Calculated properties

CsKPtS₂ (space group Imm2, orthorhombic); r2SCAN with spin–orbit coupling; r2SCAN+SOC band gap: 1.49 eV